crystal & space group & case & theory & remark & result \\
\hline
gas-phase reaction CH3CH(CH3)OH → CH3CHCH2 + H2O & - & - & transition-state theory on CCSD(T)//PBE0-D3(BJ) with Lindemann falloff & the same calculation in ωB97M-V missed its lab check on main-group rates & log10 k(T, p) in s⁻¹ for T = 300 °C, p = 100 Pa, bath gas N$_{2}$ -11.6 \\
α-quartz SiO$_{2}$ & P3$_{2}$21 & Hf–O complex ($\mathrm{Hf_{Si}}$–$\mathrm{O_{i}}$), charge -2, C1 symmetry & PBEsol at r2SCAN's lattice & - & O–Si bond length at the defect 1.697 Å \\
otherwise H-covered 4H-SiC(000-1) & - & reaction SiH2Cl* + H* → SiH2* + HCl(g) (elimination from an adsorbed fragment; the group's Cl leaves with the other site's H, and its Si atom bonds to that site) at two neighbouring top atoms (C-SiH2Cl and C-H), 0.98 nm² cell & HSE06-D3(BJ)//r2SCAN+rVV10 with a ωB97M-V cluster correction & not checked against measurements & ΔE$_{rxn}$ (to separated products) 2.93 eV; reaction energy (to the adsorbed products, before desorption) 2.64 eV; ΔE$_{des}$ (gaseous product) 0.29 eV \\
isolated neutral Mo–Au diatomic system & - & lowest electronic state found, relative to the separate atoms & scalar-relativistic r2SCAN & not checked against measurements & interaction potential at an internuclear distance of 1.4 Å 42.10 eV; interaction potential at an internuclear distance of 1.5 Å 27.04 eV; interaction potential at an internuclear distance of 1.6 Å 16.82 eV; interaction potential at an internuclear distance of 1.8 Å 5.520 eV; interaction potential at an internuclear distance of 2 Å 0.578 eV; interaction potential at an internuclear distance of 2.2 Å -1.467 eV \\
PtAl & P213 & free-standing 0.46 nm diameter [110] nanowire, 8 atoms per repeat, as Al4Pt4 & r2SCAN & - & fractional coordination loss 1 − ⟨Z⟩/Z$_{bulk}$ of the ideal cut (neighbors within 3.12 Å) 58 %; fraction of undercoordinated atoms in the ideal bulk-cut structure 100 % \\
hydrogenated amorphous carbon (a-C:H) with 36% H (modelled as C96H54) & - & reaction C=C + H2O → C(OH)-CH of one molecule with one C=C bond, at one 1.34 Å bond picked for a low transition state, with the attacked C bonded to 3 C, and the double bond's other C to 1 H and 2 C at angles of 116° and 128° to the bond, before the molecule comes & r2SCAN+rVV10 & the glass is a bond-switching model & Bader charge on the attacked C atom -0.13 e; Bader charge of the double bond's other C 0.02 e \\
bare, unpassivated NiSi(010) (space group No. 62, Pnma setting, b shortest) & - & reacted hexafluorobutadiene (split into C4F5 (on Ni and Si) and F (on Si)), coverage 0.89 per nm² & r2SCAN on r2SCAN+rVV10 geometries & the thin slab distorts; the surface is metastable, as it has a lower form; other products may be lower & work function after adsorption 5.66 eV \\
CH$_{2}$OH(ads) → CH$_{2}$(ads) + OH(ads) on Ru(10$\bar{1}$5) & - & - & harmonic transition-state theory on r2SCAN+rVV10//rev-vdW-DF2 & the same calculation in rev-vdW-DF2 missed its lab check on barriers & decadic logarithm of the forward rate coefficient in s⁻¹ at 200 °C 8.0; decadic logarithm of the forward rate coefficient in s⁻¹ at 300 °C 9.0; decadic logarithm of the forward rate coefficient in s⁻¹ at 400 °C 9.7; log10 of the backward rate constant in site⁻¹ s⁻¹ at 300 °C and unit coverages -2.5 \\
gaseous CClI2 & - & name: chlorodiiodomethyl radical & CCSD(T)//ωB97X-D3(BJ) & - & adiabatic IP 7.61 eV \\
monoclinic HfO2 & P21/c & Br on O's site, charge +3, on the O site with 3 Hf at 2.04 to 2.14 Å & r2SCAN & - & Bader charge of one O atom 2.8 Å from the defect center -1.34 e; ⟨q$_{Bader}$⟩ over 2 O atoms at 2.9 Å from the defect centre -1.33 e; Bader charge of one O atom 3.0 Å from the defect center -1.35 e; Bader charge of one O atom 3.2 Å from the defect center -1.35 e; Bader charge of one Hf atom 3.3 Å from the defect center 2.64 e; ⟨q$_{Bader}$⟩ over 2 O atoms at 3.4 Å from the defect centre -1.29 e \\
3-layer stack of WSi2N4 in AbBcBbA CaAbAaC AbBcBbA stacking & - & sites lettered from the bottom, anions in capitals & rev-vdW-DF2 with spin-orbit coupling & not checked against measurements & average electrostatic potential at the atoms of layer 2 relative to those of layer 1 (layers numbered from the bottom) -132.0 mV; average electrostatic potential at the atoms of layer 3 relative to those of layer 2 (layers numbered from the bottom) 132.0 mV \\
PdLi & P$\bar{6}$m2 & - & PBEsol & not checked against measurements & ρλ along the a axis at constant λ 7.68 ×10⁻¹⁶ Ω m²; ρλ along the c axis at constant λ 31.9 ×10⁻¹⁶ Ω m²; product of bulk resistivity and electron mean free path, averaged over current directions, with constant mean free path 10.3 ×10⁻¹⁶ Ω m² \\
non-crystalline Al$_{2}$O$_{3}$ with 7.2 surface OH groups per square nanometer & - & reaction Mo(CO)6 → Mo(CO)5* + CO at a full inhibitor layer of methanesulfonic acid (bound by MeSO3H + OH* → CH3SO3* + H2O; 3.6 per nm²), 1.11 nm² cell & r2SCAN+rVV10 & an unconfirmed saddle; one patch of a glass that a learned potential made; the slab has a lower form & Bader net atomic charge of the reacting O at the saddle point -1.45 e; Bader net atomic charge of the reacting Mo at the saddle point 1.44 e; Bader net atomic charge of the reacting C at the saddle point 1.15 e \\
wurtzite Al$_{0.67}$Sc$_{0.33}$N(0001) thin-film capacitor with its top and bottom Al(111) electrodes shorted together & - & 8 cation planes thick, ordered alloy with zigzag chains of the rarer cation, fcc Al strained to fit the film, abrupt single-domain model, with 1/3 N removed for each outermost cation at its top interface & PBEsol on r2SCAN+rVV10 geometries & not checked against measurements; an electrode reconstructed; such voltages were far off in lab checks, mostly with the wrong sign & (φ$_{n}$^top − φ$_{n}$^bottom)/e at zero displacement field -0.32 V \\
low-density a-InGaZnO$_{4}$ (ρ = 5.53 g/cm³) & - & In atom (with a share of the trapped electrons; neighbours O at 2.08, 2.09 and 2.13 Å; nearest metal In at 2.81 Å; 4.34 Å from the defect) at interstitial H (charge -1; as a hydroxyl; nearest metals Zn at 2.3 Å, In at 2.5 Å, In at 2.6 Å, In at 3.0 Å and Ga at 3.5 Å) & LAK on r2SCAN geometries & such values missed their lab check, which had only other elements; a learned potential made the glass; metals trap two of the electrons, and in HSE06 such forms are almost never as stable as charge +1; includes a lasting rearrangement of the glass & nuclear quadrupole interaction constant C_Q(¹¹⁵In) -227 MHz; quadrupolar asymmetry parameter η$_{Q}$ 0.38 \\
Ta at the Σ13 (431)[-111] symmetric tilt grain boundary in bcc Mo & - & one solute atom per 1.01 nm² & r2SCAN & this method missed its lab check & E$_{seg}$,min (from a bulk Mo substitutional site, negative if bound) -0.21 eV \\
protolytic equilibrium [TeO(OH)$_{2}$(H$_{2}$O)] ⇌ H⁺ + [TeO$_{2}$(OH)]⁻ + H$_{2}$O in aqueous medium & - & - & ωB97M-V/C-PCM//B3LYP-D4 with no outer waters and a literature proton hydration energy & the same calculation in ωB97M-V/SMD missed its lab check & negative base-10 logarithm of the acid dissociation constant at 25 °C 8.5 \\
amorphous Ga2O3 & - & Ga atom (bonded to 4 O; to 5 O without the defect; 2.35 Å from the defect) at an O vacancy holding two H (charge +2; as one H on metal and a hydroxyl; the missing O was bonded to 4 Ga; nearest metals Ga at 1.8 Å, Ga at 2.1 Å, Ga at 2.2 Å, Ga at 2.4 Å and Ga at 3.3 Å) & LAK on r2SCAN geometries & such values missed their lab check; a learned potential made the glass & ⁷¹Ga C_Q -23.4 MHz \\
isolated neutral Ga–Cd diatomic system & - & lowest electronic state found & scalar-relativistic r2SCAN & - & E(HOMO) at a distance of 0.3 Å -2.92 eV; E(HOMO) at a distance of 0.35 Å -2.07 eV; E(HOMO) at a distance of 0.4 Å -3.33 eV; E(HOMO) at a distance of 0.45 Å -6.59 eV; E(HOMO) at a distance of 0.5 Å -5.64 eV; E(HOMO) at a distance of 0.6 Å -4.94 eV \\
an isolated pair of neutral Ti and Cr atoms & - & lowest electronic state found, spin-unrestricted & scalar-relativistic ωB97M-V & unlike r2SCAN's & number of spin-up minus spin-down electrons with the atoms 0.2 Å apart 0.00; number of spin-up minus spin-down electrons with the atoms 0.7 Å apart 0.00; number of spin-up minus spin-down electrons with the atoms 1.3 Å apart 0.00 \\
isolated neutral Zn–Bi diatomic system & - & lowest electronic state found, relative to the separate atoms & scalar-relativistic ωB97M-V & not checked against measurements; lacks spin-orbit coupling, which matters here & interaction potential at an internuclear distance of 1.1 Å 132.4 eV; interaction potential at an internuclear distance of 1.2 Å 84.34 eV; interaction potential at an internuclear distance of 1.3 Å 54.26 eV; interaction potential at an internuclear distance of 1.4 Å 35.25 eV; interaction potential at an internuclear distance of 1.5 Å 23.03 eV; interaction potential at an internuclear distance of 1.6 Å 15.07 eV \\
the Σ51 (551)[1-10] symmetric tilt grain boundary in rock-salt TiN & - & - & r2SCAN & not checked against measurements & γ$_{GB}$ 2.156 J/m2; interfacial excess volume per unit area 0.34 Å \\
TiP2 & Pnma & r2SCAN structure, axes b < a < c & HSE06 & - & average Fermi velocity 4.85 ×10⁵ m/s \\
reaction 3 [Al(N(CH3)2)3]2(g) + Ru(CO)4(g) → RuAl6(s) + 9 HN(CH3)2(g) + 9 CH3NCH2(g) + 4 CO(g) & - & - & ωB97M-V with measured sublimation enthalpies and rev-vdW-DF2's formation energy of the solid & this method missed its lab check & enthalpy of reaction at 298 K 20.10 eV \\
Bi on B's site in free-standing monolayer h-BN & - & - & HSE06 & the conduction band edge is a weakly bound state; such values missed their lab check & acceptor level (0/-) below E$_{c}$ 0.35 eV \\
the aqueous equilibrium [Al(H2O)6]³⁺ + C3H6NO2⁻ ⇌ [Al(C3H7NO2)(OH)(H2O)4]²⁺ + H2O & - & ligand, in any protonation state: L-alaninate & ωB97M-V/C-PCM//B3LYP-D4 with no outer waters & the same calculation in ωB97M-V/SMD missed its lab check & log10 of the complex formation constant at 25 °C 30.5 \\
TiN/Al$_{0.67}$Sc$_{0.33}$N/TiN stack in short circuit ((0001)-oriented wurtzite film, Ti-terminated (111) electrodes) & - & 8 cation planes thick, ordered alloy with zigzag chains of the rarer cation, rock-salt TiN strained to fit the film, abrupt single-domain model, with 1/3 N removed for each outermost cation at its top interface, polarized away from the top interface & PBEsol on r2SCAN+rVV10 geometries & not checked against measurements; the electrode is strained by up to 5.6%; includes any change in the interface's reconstruction & energy change from the stoichiometric interface (relative to N2 at 0 K, uncorrected) 3.05 eV per N removed \\
anatase TiO$_{2}$(001) hydroxylated to 4.7 terminal OH groups/nm² & - & O atom (in C6H15O3Ti; bonded to C and Ti, and to Ti of the surface) of the adsorbed product of the step O-Ti(OiPr)3* + H2O → O-Ti(OH)(OiPr)2* + iPrOH (earlier: Ti(OiPr)4 binds at O-H and loses OiPr as iPrOH), coverage 0.78 per nm² & r2SCAN ΔSCF on r2SCAN+rVV10 geometries & its lab check passed, but had no case like this; the real surface's full reconstruction is left out; the product may have lower forms & O 1s core-electron binding energy (CEBE) from the adsorbate-free substrate's vacuum level on a scale anchored to one measured line 536.74 eV; O 1s relative binding energy (substrate line set to zero) 1.09 eV; initial-state contribution to the O 1s core-level shift relative to the substrate peak 0.32 eV; final-state contribution to the O 1s core-level shift relative to the substrate peak 0.77 eV \\
F atom transfer from adsorbed SiCl$_{2}$F$_{2}$ to the Si-terminated Mo$_{3}$Si(110) surface, leaving SiCl$_{2}$F* & - & - & harmonic transition-state theory on RPBE//rev-vdW-DF2 & DFT didn't follow the whole path & log10 of the backward rate constant in site⁻¹ s⁻¹ at 300 °C and unit coverages 1.9; reactive sticking coefficient at 300 °C (log10) -12.0 \\
gas-phase reaction Y(triaz)3 → Y(triaz)2 + triaz & - & triaz: 1,3-diisopropyltriazenido & PBE0-D3(BJ) & - & initial-state Y-N bond length for the ligand that is lost 2.353 Å; total WMBO to the leaving ligand 0.89; net charge on the dissociating ligand in the undissociated reactant from Bader analysis -0.75 e; vertical bond dissociation energy, electronic energy only 511 kJ/mol \\
adsorbate-free GaN(10$\bar{1}$0) & - & etch step *NH2 + *NH → *N + NH3(g) (NH3 forming from NH2 and a neighbouring NH; once the site has reacted with 3 HF), 0.99 nm² cell & r2SCAN+rVV10 & charges from the smooth valence density & partial charge (Bader) on the reacting hydrogen at the transition state 0.46 e \\
polar orthorhombic (Pca21) Hf0.5Zr0.5O2 with Sc on 6.25% of the cation sites and F on 3.12% of the anion sites & - & stress-free, one quasi-random Hf15Zr15Sc2O62F2 cell, uniform polarization reversal through the tetragonal structure & r2SCAN & the same calculation in r2SCAN+rVV10 missed its lab check; real films switch at far lower fields & homogeneous-switching coercive field from the path's steepest slope, forward 16.2 MV/cm; ideal coercive field from the steepest point of the switching energy profile, backward 15.9 MV/cm \\